With HISS, we obtain for Ga2Al2NP3 (P1) a calculated widest gap near the Fermi level of 1.442 eV and a calculated gap between filled and empty levels of 1.442 eV.
Calculations on a Br_S center in Na2Al2SSe3 (C2) (1 out of 6) with HSE06 hybrid DFT yield a calculated widest gap near the Fermi level of 3.223 eV and a calculated gap between filled and empty levels of 0.000 eV.
Calculations on C substituting for P in AgCu2PS4 (Pmn21) (25% C) with vdW-DF2 yield a calculated widest gap near the Fermi level of 1.261 eV and a calculated gap between filled and empty levels of 0.000 eV.
Calculations on a Bi_S center in Na2HSI (P-1) (1 out of 6) with HSE06 hybrid DFT yield a calculated widest gap near the Fermi level of 0.817 eV, a calculated gap between filled and empty levels of 0.788 eV and a net spin moment of the cell of 1 μB.
Calculations on Cd3Hg3S4Te2 (P3m1) with CAM-B3LYP+SOC yield a calculated widest gap near the Fermi level of 2.098 eV and a calculated gap between filled and empty levels of 2.098 eV.
With N12-SX, we obtain for CsCuC2 (P42/mmc) a calculated widest gap near the Fermi level of 2.733 eV and a calculated gap between filled and empty levels of 2.733 eV.
Calculations on a neutral Cu interstitial in Ba4Au2AsP (P2/m) (32-atom cell) with DD-RSH-CAM (remark: doubtful: the cells may be in different spin or electronic states, so their differences needn't come from the stated change) yield a calculated widest gap near the Fermi level of 0.767 eV.
With DD-r²SCANH, we obtain for a neutral V_O center (site 1 of 4) in MgZn6O7 (Imm2) (supercell of 28 atoms) a calculated widest gap near the Fermi level of 2.854 eV and a calculated gap between filled and empty levels of 2.854 eV.
Calculations on a Mg_Zn center in ZnO (I4cm) (1 out of 16) with GW (G₀W₀@r²SCAN) yield a calculated widest gap near the Fermi level of 2.798 eV and a calculated gap between filled and empty levels of 2.798 eV. In experiments on undoped ZnO (phase not stated), the band gap is 3.37 eV (bulk literature value).
With r²SCAN+rVV10, we obtain for a neutral Si-on-C antisite (next to 2 C) in SiC (Amm2) (48-atom cell) a calculated widest gap near the Fermi level of 0.513 eV and a calculated gap between filled and empty levels of 0.513 eV. As measured, undoped SiC (phase not stated) has a band gap of 2.3 eV (298 K, one of two polymorphs).
With TPSS, we obtain for an In_Zn center in ZnAl2Te4 (P-42m) (1 out of 4) a calculated widest gap near the Fermi level of 1.083 eV and a calculated gap between filled and empty levels of 0.000 eV.
With HSE06 hybrid DFT, we obtain for a neutral Sn_i center in Pb3Sn3Se2Te4 (P-1) (supercell of 36 atoms) a calculated widest gap near the Fermi level of 0.287 eV and a calculated gap between filled and empty levels of 0.287 eV.